DFT results

At the HSE06 on r2SCAN geometries level, a Zn atom (bonded to 4 O; 2.64 Å from the defect) at interstitial H (charge -1; as a hydroxyl; nearest metals In at 2.6 Å, Zn at 2.6 Å, In at 2.7 Å, Ga at 2.8 Å and Ga at 3.0 Å) in amorphous oxide with a metal composition of In:Ga:Zn = 3:2:1 (remark: such values missed their lab check; a learned potential made the glass; it may ionize in a larger cell; metals trap two of the electrons, and in HSE06 such forms are almost never as stable as charge +1) shows a ⁶⁷Zn quadrupole coupling constant (C_Q) of 28.8 MHz.
At the LAK on r2SCAN geometries level, a Zn atom (bonded to 4 O; 3.15 Å from the defect) at interstitial H (charge +1; as a hydroxyl; nearest metals Zn at 2.4 Å, Zn at 2.4 Å, Zn at 2.5 Å, In at 2.8 Å and Ga at 2.8 Å) in amorphous oxide with a metal composition of In:Ga:Zn = 1:3:6 (remark: such values missed their lab check; a learned potential made the glass; includes a lasting rearrangement of the glass) shows a ⁶⁷Zn quadrupole coupling constant (C_Q) of 8.8 MHz.
According to r²SCAN, a Zn atom (bonded to 4 O; 3.91 Å from the defect) at interstitial H (charge -1; as a hydroxyl; nearest metals Zn at 2.4 Å, Ga at 2.6 Å, Zn at 2.6 Å, Ga at 2.7 Å and Zn at 2.8 Å) in amorphous In-Ga-Zn oxide (In:Ga:Zn = 1:1:4) (remark: such values missed their lab check; a learned potential made the glass; the structure isn't a minimum in HSE06; it may ionize in a larger cell; metals trap two of the electrons, and in HSE06 such forms are almost never as stable as charge +1; includes a lasting rearrangement of the glass) has a ⁶⁷Zn quadrupole coupling constant (C_Q) of 34.4 MHz and an electric-field-gradient (EFG) asymmetry η of 0.74.
According to LAK on r2SCAN geometries, a Zn atom (bonded to 4 O; 3.77 Å from the defect) at an O vacancy holding two H (charge +2; as one H on metal and a hydroxyl; the missing O was bonded to 1 In and 2 Ga; nearest metals Ga at 1.9 Å, Ga at 2.2 Å, In at 2.8 Å, In at 3.4 Å and In at 3.5 Å) in amorphous In-Ga-Zn oxide (In:Ga:Zn = 3:1:1) (remark: such values missed their lab check; a learned potential made the glass) has a ⁶⁷Zn quadrupole coupling constant (C_Q) of -20.3 MHz.
At the HSE06 on r2SCAN geometries level, a Zn atom (bonded to 4 O at 1.97 to 2.06 Å) in amorphous oxide with a metal composition of In:Ga:Zn = 2:1:3 (defect-free, quenched sample 4) (remark: such values missed their lab check; a learned potential made the glass) shows a ⁶⁷Zn quadrupole coupling constant (C_Q) of -11.0 MHz.
At the LAK on r2SCAN geometries level, a Zn atom (with a share of the trapped electrons; neighbours O at 1.89, 1.98 and 2.48 Å; nearest metal Ga at 2.30 Å; 4.29 Å from the defect) at an O vacancy holding one H (charge -1; as H on metal; the missing O was bonded to 3 Ga; nearest metals Ga at 1.5 Å, Ga at 2.0 Å, Zn at 2.7 Å, Ga at 2.8 Å and Zn at 3.4 Å) in amorphous gallium zinc oxide with an atomic Ga:Zn ratio of 2:1 (remark: such values missed their lab check; a learned potential made the glass; metals trap two of the electrons; the sign means little, as η is near 1) shows a ⁶⁷Zn quadrupole coupling constant (C_Q) of 42.7 MHz and an electric-field-gradient (EFG) asymmetry η of 0.99.
According to HSE06 on r2SCAN geometries, a Zn atom (bonded to 3 O and 1 H; to 4 O without the defect; 1.90 Å from the defect) at an O vacancy holding one H (charge -1; as H on metal; the missing O was bonded to 2 Ga and 2 Zn; nearest metals Ga at 1.1 Å, Ga at 1.7 Å, Zn at 2.3 Å, Zn at 2.4 Å and Zn at 3.5 Å) in amorphous gallium zinc oxide with an atomic Ga:Zn ratio of 1:1 (remark: such values missed their lab check; a learned potential made the glass; metals trap two of the electrons) has a ⁶⁷Zn quadrupole coupling constant (C_Q) of 39.5 MHz.
According to HSE06 on r2SCAN geometries, a Zn atom (bonded to 5 O at 2.01 to 2.34 Å) in amorphous gallium zinc oxide with an atomic Ga:Zn ratio of 1:5 (defect-free, quenched sample 5) (remark: such values missed their lab check; a learned potential made the glass; the sign means little, as η is near 1) has a ⁶⁷Zn quadrupole coupling constant (C_Q) of 13.1 MHz.
At the r²SCAN level, a Zn atom (bonded to 4 O; 3.60 Å from the defect) at an O vacancy (charge +2; the missing O was bonded to 2 Ga and 1 Zn; nearest metals Zn at 2.8 Å, Ga at 2.9 Å, Ga at 3.0 Å, Zn at 3.0 Å and Ga at 3.3 Å) in amorphous gallium zinc oxide with an atomic Ga:Zn ratio of 1:2 (remark: such values missed their lab check; a learned potential made the glass; includes a lasting rearrangement of the glass; the sign means little, as η is near 1) shows a ⁶⁷Zn quadrupole coupling constant (C_Q) of -19.9 MHz and an electric-field-gradient (EFG) asymmetry η of 0.97.
At the HSE06 on r2SCAN geometries level, a Zn atom (bonded to 4 O; 3.27 Å from the defect) at an O vacancy (charge 0; the missing O was bonded to 1 In and 2 Zn; nearest metals Zn at 1.6 Å, Zn at 1.6 Å, In at 1.9 Å, Zn at 3.3 Å and Zn at 3.4 Å) in amorphous In-Zn oxide (In:Zn = 1:2) (remark: such values missed their lab check; a learned potential made the glass) shows a ⁶⁷Zn quadrupole coupling constant (C_Q) of 26.3 MHz.
At the LAK on r2SCAN geometries level, a Zn atom (bonded to 5 O; 3.25 Å from the defect) at an O vacancy holding two H (charge 0; as two H on metals; the missing O was bonded to 3 In and 1 Zn; nearest metals In at 2.0 Å, Zn at 2.1 Å, In at 2.2 Å, In at 2.3 Å and Zn at 3.6 Å) in amorphous oxide with a metal composition of In:Ga:Zn = 2:1:2 (remark: such values missed their lab check; a learned potential made the glass; the sign means little, as η is near 1) shows a ⁶⁷Zn quadrupole coupling constant (C_Q) of -16.4 MHz.
According to HSE06 on r2SCAN geometries, a Zn atom (bonded to 4 O; 3.58 Å from the defect) at interstitial H (charge -1; as H on metal; nearest metals Zn at 1.7 Å, In at 1.9 Å, In at 2.8 Å, Zn at 2.8 Å and Zn at 2.9 Å) in amorphous indium zinc oxide with an atomic In:Zn ratio of 1:5 (remark: such values missed their lab check; a learned potential made the glass; usually not the lowest form at this charge) has a ⁶⁷Zn quadrupole coupling constant (C_Q) of 12.9 MHz.
At the HSE06 on r2SCAN geometries level, a Zn atom (neighbours O at 1.90, 1.92, 2.01 and 2.08 Å; nearest metal Ga at 3.01 Å; 2.35 Å from the defect) at an O vacancy (charge +2; the missing O was bonded to 2 In, 1 Ga and 1 Zn; nearest metals In at 2.3 Å, Zn at 2.3 Å, In at 2.9 Å, Ga at 2.9 Å and Ga at 3.4 Å) in amorphous oxide with a metal composition of In:Ga:Zn = 2:3:1 (remark: such values missed their lab check; a learned potential made the glass) shows a ⁶⁷Zn quadrupole coupling constant (C_Q) of 27.2 MHz and an electric-field-gradient (EFG) asymmetry η of 0.87.
According to r²SCAN, a Zn atom (bonded to 4 O at 1.87 to 2.03 Å) in amorphous In-Zn oxide (In:Zn = 1:3) (defect-free, quenched sample 7) (remark: such values missed their lab check; a learned potential made the glass) has a ⁶⁷Zn quadrupole coupling constant (C_Q) of -22.5 MHz and an electric-field-gradient (EFG) asymmetry η of 0.62.
At the r²SCAN level, a Zn atom (bonded to 5 O; 3.24 Å from the defect) at interstitial H (charge -1; as a hydroxyl; nearest metals Ga at 2.4 Å, Zn at 2.5 Å, Ga at 2.8 Å, In at 2.8 Å and Zn at 3.0 Å) in amorphous oxide with a metal composition of In:Ga:Zn = 1:4:1 (remark: such values missed their lab check; a learned potential made the glass; metals trap two of the electrons, and in HSE06 such forms are almost never as stable as charge +1) shows a ⁶⁷Zn quadrupole coupling constant (C_Q) of 27.8 MHz and an electric-field-gradient (EFG) asymmetry η of 0.27.
At the HSE06 on r2SCAN geometries level, a Zn atom (bonded to 4 O; 3.82 Å from the defect) at an O vacancy holding one H (charge +1; as H on metal; the missing O was bonded to 1 In and 2 Zn; nearest metals Zn at 1.9 Å, In at 1.9 Å, Zn at 2.4 Å, In at 3.4 Å and In at 3.5 Å) in amorphous indium zinc oxide with an atomic In:Zn ratio of 2:1 (remark: such values missed their lab check; a learned potential made the glass) shows a ⁶⁷Zn quadrupole coupling constant (C_Q) of -23.6 MHz.
At the LAK on r2SCAN geometries level, a Zn atom (bonded to 4 O; 3.85 Å from the defect) at interstitial H (charge -1; as H on metal; nearest metals In at 1.8 Å, In at 2.2 Å, Zn at 2.4 Å, Ga at 3.1 Å and Ga at 3.3 Å) in non-crystalline InGaZnO4 (remark: such values missed their lab check; a learned potential made the glass; usually not the lowest form at this charge; includes a lasting rearrangement of the glass; the sign means little, as η is near 1) shows a ⁶⁷Zn quadrupole coupling constant (C_Q) of -17.0 MHz.